Crystal; Space group; Case; Functional; Mean atomic volume [Å³/atom]
HfZr3S8; P-4m2; -; revPBE; 21.2
ZrMo3S8; Pmm2; under biaxial strain of +2.4% in the (010) plane; PBE+D3(BJ); 18.8
TiWO5; Pm; -; RPBE; 13.6
CoPd; P3m1; under biaxial strain of +2% in the (11-20) plane; DFT (PBE); 13.7
Sc2Ge2Se2S3; P3m1; -; rVV10; 22.6
Rb2HgF4; I4/mmm; P = 2 GPa; LAK; 20.0
MnNiCl2I2; Cm; +2.4% uniaxial strain along [001]; DFT-LDA; 23.1
Zn3InScO6; R3m; -; DFT (PBEsol); 12.5